r2SCAN+D4 predicts that GeSi4As (R-3m, rhombohedral) has an area-normalized exfoliation energy of 15.3 meV/Å² and an exfoliation energy E_exf (dispersion term omitted) of 3.1 meV/Å².
r²SCAN predicts that Lu4Ni3Si2PI (P-6m2, hexagonal) has a net magnetic moment μ of 0.0 μ_B/atom.
r²SCAN predicts that a neutral N vacancy in CaGd3Tb4N8 (I4/mmm) (remark: 4f moments left out) has a change in net magnetic moment per vacancy of 2.82 μ_B.
r²SCAN gives Mg4CdS5 (I-4m2) a shear modulus G of 20 GPa and a Young's modulus E of 54 GPa.
r²SCAN gives BaAu2Sn (P63/mmc, hexagonal) a shear modulus G of 18 GPa and a Young's modulus E of 49 GPa.
r²SCAN predicts that TaW4Sb (I4/mmm, tetragonal) has a volume per atom of 19 Å³/atom.
r²SCAN predicts that the (010) surface of LuInF6 (P21/m) has a surface energy γ of 0.4 J m-2.
r2SCAN+rVV10 gives Cs5Ba4Nb4O16 (Cmcm, orthorhombic) an enthalpy of formation of -2.8 eV/atom.
HSE06 predicts that Sr15Ti16SnO48 (Fmm2, orthorhombic) has an enthalpy of formation of -3.2 eV/atom.
r2SCAN+rVV10 predicts that NaCaSbTe3 (Imm2, orthorhombic) has a volume per atom of 31 Å³/atom.
HSE06 predicts that Nb2S (Fmm2, orthorhombic) has a calculated band gap of 0.0 eV.
r²SCAN predicts that an isolated Cu solute atom in TiNbB2 (Cmcm, orthorhombic) has a copper heat of solution of 2.32 eV, a solution energy of Cu at the solubility limit of 2.42 eV, a misfit volume of Cu of -3.5 Å^3 and an excess of the dissolution enthalpy at saturation over its element-referenced value of 0.10 eV.